Computed values

With LAK on r²SCAN geometries, we obtain for a Zn atom (bonded to 5 O; 2.27 Å from the defect) at interstitial H (charge -1; as a hydroxyl; nearest metals Zn at 2.3 Å, Zn at 2.3 Å, Zn at 2.4 Å, Zn at 2.4 Å and Zn at 2.5 Å) in amorphous Ga-Zn-O with Ga:Zn = 1:5 (remark: such values missed their lab check; a learned potential made the glass; it may ionize in a larger cell; metals trap two of the electrons, and in HSE06 such forms are almost never as stable as charge +1; includes a lasting rearrangement of the glass) a quadrupole coupling C_Q of ⁶⁷Zn of 17.0 MHz.
With ωB97X-D3(BJ), we obtain for the reactant complex of the gas-phase ligand exchange NiCl2 + Si(CH3)3(N(CH3)2) → Ni(N(CH3)2)Cl + SiCl(CH3)3 (triplet) an entropy at 298 K and 1 bar relative to the separated reactants of -173.2 J/(mol K), a total Hirshfeld charge on the first reactant's atoms of -0.26 e and a net spin population on the first reactant's atoms of 1.91.
Calculations on the band of the bend of OH bonded to Al and In (mixed with the bend of OH bonded to Ga and In; the higher in wavenumber of 2 such; one mode per cell) at the reacting site after the step O-H* + O-AlCl2* → (O)2AlCl* + HCl (earlier: AlCl3 monomer binds at O-H and loses Cl as HCl) on a-InGaZnO₄ terminated by OH at an areal density of 6.9 nm⁻² (1.2 nm² cell) with r²SCAN+rVV10 (remark: not checked against measurements; one small patch, and a learned potential made the glass; other bonds also changed, which the equation doesn't show; the product may have lower forms) yield an infrared intensity (per cell, field normal to the surface) of 19 km/mol.
Calculations on an O atom (in a molecule with no bond to the surface; bonded to H and C; accepting 2 H bonds from O, donating an H bond to O) of intact adsorbed BuOH on hydroxylated α-Al2O3(0001), with 15.3 bridging OH per nm² (coverage 0.73 per nm²) with PBEsol ΔSCF on r²SCAN+rVV10 geometries yield a core-level O 1s binding energy (from the vacuum level of the adsorbate-free surface, calibrated to one measured line) of 536.75 eV and a core-level O 1s binding-energy shift (relative to the substrate's own line) of 2.41 eV.
With rev-vdW-DF2, we obtain for the band of the Hf-O stretch of OH bonded to Hf (one mode per cell) at the reacting site before the step O-H* + MoOCl4 → O-MoOCl3* + HCl on hydroxylated monoclinic HfO2(-111), with 2.3 terminal OH and 2.3 bridging OH per nm² (1.3 nm² cell) (remark: other bonds also changed, which the equation doesn't show) a mean length of the stretching bonds of 2.050 Å.
Calculations on the reaction S-S + H2O → S-OH + H-S of one molecule with one S-S bond in GeS₂ glass (at one 2.06 Å bond picked as typical, with the attacked S bonded to 1 S and 1 Ge, and the leaving S to 1 S and 1 Ge at an angle of 102° to the bond) with r²SCAN+rVV10 (remark: a learned potential made the glass; the highest of 2 saddles) yield a zero-point correction to the transition-state energy (relative to the free gas and the empty glass) of -0.02 eV.
Calculations on an O atom (bonded to 1 Ga and 3 Zn at 1.83 to 2.22 Å) in amorphous 1:3:6 indium-gallium-zinc oxide (defect-free, quenched sample 8) with LAK on r²SCAN geometries (remark: such values missed their lab check; a learned potential made the glass) yield a quadrupole coupling C_Q of ¹⁷O of 3.17 MHz.
Calculations on the bound Ar–vacancy pair, with the vacancy on the Co site, in CoSi₂ in Fm-3m, No. 225 (Ar next to 8 Si) with r2SCAN meta-GGA (remark: rough, from a coarse k-mesh) yield a relaxation volume of 23.4 Å³.
With HSE06 hybrid DFT, we obtain for Tc on Ga's site in wurtzite GaN in P63mc (charge +1, spin 1/2, about Cs symmetry, nucleus: N with 1 Tc at 1.92 Å and 3 Ga at 1.98 to 2.01 Å, 1.92 Å from the atom with the most spin) a principal ¹⁴N hyperfine value (smallest in size) of 3.17 MHz, a principal ¹⁴N hyperfine value (middle in size) of -3.93 MHz, a principal ¹⁴N hyperfine value (largest in size) of -4.96 MHz and a core-polarization part of the isotropic ¹⁴N hyperfine coupling of -1.38 MHz.
Calculations on SiCl3I adsorbed on Si/Ti-terminated Ti5Si3(0001) with rev-vdW-DF2 (remark: this method missed its lab check; the program warned about an electronic state) yield an adsorption energy (negative if bound) of -2.61 eV and a formation energy (against HCl(g), SiH4(g), HI(g) and H2(g)) of -5.61 eV.
Calculations on a W atom (bonded to O and 4 Cl, and to Ni of the surface) of intact adsorbed WOCl4 on bare NiAl(110) (coverage 1.08 per nm²) with PBEsol ΔSCF on r²SCAN+rVV10 geometries (remark: not checked against measurements; partly dissociated, with a bond stretched by over 18%; less sure for a transition metal in a compound) yield a core-level W 4f7/2 binding-energy shift (relative to W bonded to O and 4 Cl in gaseous WOCl4, after adding the adsorbate-free surface's work function) of -4.86 eV.
With r2SCAN meta-GGA, we obtain for an O atom (bonded to 4 In; 3.46 Å from the defect) at interstitial H (charge +1; as a hydroxyl; nearest metals In at 2.6 Å, In at 2.8 Å, In at 2.9 Å, In at 2.9 Å and In at 3.1 Å) in amorphous In-Zn-O with In:Zn = 5:1 (remark: not checked against measurements; a learned potential made the glass; without the cell's charged background, about 0.2 eV higher per unit of positive charge; with the core hole its sign may differ) an initial-state O 1s binding-energy shift (relative to its element's mean in the defect-free film) of 0.45 eV and an initial-state O 1s binding-energy shift (relative to the same atom without the defect) of 0.08 eV.
With harmonic transition-state theory on optB88-vdW//rev-vdW-DF2, we obtain for TaBr₅(ads) → TaBr₄(ads) + Br(ads) on Al-terminated Al₃Ta(110), C₂H₅-precovered at 5.0 nm⁻² (1.4 nm² cell) (remark: the same calculation in rev-vdW-DF2 missed its lab check on clean surfaces' barriers; the layer rearranges into a higher form than its reference, and a lower one may exist; may be too fast, as any rise to the separated fragments isn't counted) a log10 of the forward rate constant in s⁻¹ (200 °C) of 5.7, a log10 of the forward rate constant in s⁻¹ (300 °C) of 7.0, a log10 of the forward rate constant in s⁻¹ (400 °C) of 7.9 and a log10 of the reaction probability per collision from the gas (300 °C, if the layer doesn't block it) of -4.6.
Calculations on the reaction in which aqueous F⁻ cleaves the Si-H bond of SiH₂(OH)-H (3 further explicit waters, etchant at 1 mol/L, associative path) with r²SCAN-D4/SMD//B3LYP-D4 (remark: this method missed its lab check; no saddle was found, so a constrained structure stands in for it; in ωB97M-V/SMD it lies below a neighboring minimum, so is no barrier from that side) yield a Gibbs energy of the second transition state relative to the separated reactants (Si-H breaks, 25 °C) of 65.8 kJ/mol.
With LAK on r²SCAN geometries, we obtain for a Zn atom (bonded to 4 O; 3.18 Å from the defect) at an O vacancy holding one H (charge -1; as H on metal; the missing O was bonded to 1 Ga and 3 Zn; nearest metals Ga at 1.8 Å, Zn at 2.1 Å, Zn at 2.2 Å, Zn at 2.8 Å and Zn at 3.2 Å) in amorphous Ga-Zn-O with Ga:Zn = 1:2 (remark: such values missed their lab check; a learned potential made the glass; metals trap two of the electrons, and in HSE06 such forms are almost never as stable as charge +1) a quadrupole coupling C_Q of ⁶⁷Zn of -19.3 MHz.
Calculations on an O atom (neighbours Zn at 2.04 Å (which has 4 O), Zn at 2.08 Å (4 O), In at 2.19 Å (4 O), In at 2.20 Å (6 O); 2.49 Å from the defect) at an O vacancy (charge +2; the missing O was bonded to 4 In; nearest metals In at 2.4 Å, In at 2.4 Å, In at 2.5 Å, In at 2.7 Å and Zn at 3.0 Å) in amorphous In-Zn-O with In:Zn = 1:2 with r²SCAN with half a core hole (remark: such values missed their lab check; a learned potential made the glass; the structure isn't a minimum in HSE06) yield a shift of the onset of the O K-edge absorption (relative to the same atom without the defect) of 0.13 eV and a shift of the centroid of the O K-edge absorption (relative to the same atom without the defect) of -0.43 eV.
Calculations on W on Ga's site with added H near the interface of amorphous Al2O3 on β-Ga2O3(-201) (0.3 Å into the β-Ga2O3 from interface 1) with HSE06 hybrid DFT (remark: one site in one model; the passivant doesn't stay bonded at the defect; this method missed its lab check) yield an isotropic W-183 hyperfine coupling of the atom with the most spin (charge state +3) of 26.8 MHz.
With DD-PBE0 on HSE06 geometries, we obtain for a defect pair of a hydrogen interstitial defect and gallium-site lithium in β-Ga₂O₃ (charge 0, spin 1/2, on the Ga site with 4 O at a mean 1.84 Å, about C1 symmetry, nucleus: Ga with 6 O at 1.92 to 2.08 Å, 2.0 Å from the atom with the most spin) (remark: the sign means little, as η is near 1) a quadrupole coupling eQVzz/h of ⁶⁹Ga of 9.55 MHz.
Calculations on an O atom (of a hydroxyl; neighbours In at 2.07 Å (which has 5 O), In at 2.30 Å (6 O), In at 2.47 Å (6 O); H at 1.010 Å; 1.01 Å from the defect) at interstitial H (charge +1; as a hydroxyl; nearest metals In at 2.6 Å, Zn at 2.6 Å, In at 2.6 Å, In at 2.7 Å and In at 3.2 Å) in amorphous In-Zn-O with In:Zn = 1:1 with r²SCAN with a full core hole (remark: such values missed their lab check; a learned potential made the glass) yield a shift of the onset of the O K-edge absorption (relative to the same atom without the defect) of 1.94 eV and a shift of the centroid of the O K-edge absorption (relative to the same atom without the defect) of 1.34 eV.
With r2SCAN meta-GGA, we obtain for an O atom (bonded to 1 In and 3 Zn; 2.16 Å from the defect) at an O vacancy with one H 2.6 Å away (charge -1; as H on metal; the missing O was bonded to 3 In and 1 Zn; the metals nearest to the vacant site are In at 1.8 Å, Zn at 2.3 Å, In at 2.3 Å, In at 2.6 Å and Zn at 2.8 Å) in amorphous 2:1:3 indium-gallium-zinc oxide (remark: not checked against measurements; a learned potential made the glass; it may ionize in a larger cell; metals trap two of the electrons, and in HSE06 such forms are almost never as stable as charge +1; without the cell's charged background, about 0.2 eV higher per unit of positive charge; with the core hole its sign may differ) an initial-state O 1s binding-energy shift (relative to its element's mean in the defect-free film) of -0.18 eV and an initial-state O 1s binding-energy shift (relative to the same atom without the defect) of 0.57 eV.
With DFT (PBEsol), we obtain for Sn on Ge's site next to interstitial H in diamond-cubic Ge in Fd-3m (at the measured lattice, charge -1, C3v symmetry, local vibrational mode: the highest of 2, mainly a stretch of Ge-H) (remark: the cell may be too small) a harmonic wavenumber (64-site cell, one k-point) of 1338 cm-1.
With DFT (PBEsol), we obtain for scandium-doped Hf₀.₅Zr₀.₅O₂, antipolar orthorhombic phase (Pbca), 12.5% of cation sites doped, 3.12% of oxygen sites vacant as compensation (clamped to the polar phase's (111) plane at +2% biaxial strain, in its own lowest orientation, one quasi-random Hf14Zr14Sc4O62 cell) (remark: not checked against measurements) a shortest edge of the pseudocubic cell of 5.059 Å, a middle edge of the pseudocubic cell of 5.116 Å and a longest edge of the pseudocubic cell of 5.239 Å.
With HSE06+rVV10 on r²SCAN+rVV10 geometries, we obtain for one In atom on unsupported 1H-MoS₂ monolayer at 6% biaxial tensile strain with a closest pair of S vacancies split between the two faces (remark: the same calculation in r2SCAN+rVV10 missed its lab check; the saddle is unconfirmed) an energy relative to the free atom (at the transition state for passing through) of -3.95 eV and an energy relative to an adatom on the pristine sheet (at the transition state for passing through) of -1.37 eV.
Calculations on the gas-phase protolysis BBr(OH)2 + H2O → B(OH)3 + HBr with ωB97M-V//ωB97X-D3(BJ) yield a Eckart tunneling factor at the highest transition state (100 °C) of 1.1, a Eckart tunneling factor at the highest transition state (200 °C) of 1, a Eckart tunneling factor at the highest transition state (300 °C) of 1 and a Eckart tunneling factor at the highest transition state (400 °C) of 1.